| Compound | Symmetry | System | Functional | Remark | Energy of substitution [eV] |
|---|---|---|---|---|---|
| Al4 Co3 Pt1 | P4/mmm | Si atom occupying an Al lattice site, on 1 of 16 sublattice sites | BEEF-vdW | doubtful: it includes the strain energy of another functional's geometry | 0.52 |
| Pd7SnGe2 | Fmmm | Pt substituting for Pd (11-fold site), 1 in 21 | DFT (LDA) | doubtful: it includes the strain energy of another functional's geometry | 0.14 |
| As1 Ga4 N1 P2 | Cm | Si atom occupying a N lattice site, on 1 of 4 sublattice sites | PET-OMAD-S+D3(BJ) (machine-learned potential) | - | 1.12 |
| As1 Cu3 Pd4 | I4/mmm | P atom occupying an As lattice site, on 1 of 4 sublattice sites | PET-OMat-S (machine-learned potential) | - | -0.08 |
| hexagonal tantalum diboride | - | Cd atom occupying a Ta lattice site, on 1 of 24 sublattice sites | PET-OMat-S (machine-learned potential) | - | 4.59 |
| Cu1 Sb3 Sr2 Zn2 | P63/mmc | Mg atom occupying a Cu lattice site, on 1 of 6 sublattice sites | DFT-HSE06 | - | 0.65 |
| Ge1 In3 Sr2 Zn4 | C222 | Hg atom occupying a Zn lattice site (site 2 of 3), on 1 of 12 sublattice sites | DFT-HSE06 | - | -0.10 |
| ScAlTiO5 | Cmc21 | F substituting for O (site 4 of 5), 1 in 30 | r2SCAN+rVV10 | - | 0.07 |
| calcium metagermanate wollastonite | P-1 | Pb atom occupying a Ge lattice site (site 3 of 3), on 1 of 6 sublattice sites | DFT (LDA) | doubtful: it includes the strain energy of another functional's geometry | 3.58 |
| ordered Mg0.25Zn0.75S0.5Se0.5 | P3m1 | Ga atom occupying a Zn lattice site (site 4 of 6), on 1 of 18 sublattice sites | DFT-PBEsol | doubtful | 1.28 |
| B2 K1 O6 Sb1 | R-3 | Mo atom occupying a Sb lattice site, on 1 of 4 sublattice sites | WC | doubtful: it includes the strain energy of another functional's geometry | -0.90 |
| Ag2 Au2 Sr1 | I4/mmm | Cu atom occupying an Ag lattice site, on 1 of 10 sublattice sites | rev-vdW-DF2 | doubtful: it includes the strain energy of another functional's geometry | 0.26 |
| tetragonal PTO | - | Te atom occupying a Pb lattice site, on 1 of 8 sublattice sites | DFT-PBEsol | - | 3.38 |
| Hf3AlN2 | P63/mmc | Ge substituting for Al, 1 in 8 | r2SCAN+SOC | doubtful: it includes the strain energy of another functional's geometry | -0.19 |
| ScHf2Co4Si4 | C2/m | Nb substituting for Hf, 1 in 6 | PET-OMAD-S (machine-learned potential) | - | 0.42 |
| Ir1 La1 N1 Si1 | P4/nmm | Bi atom occupying an Ir lattice site, on 1 of 8 sublattice sites | vdW-DF-cx | doubtful: it includes the strain energy of another functional's geometry | 4.95 |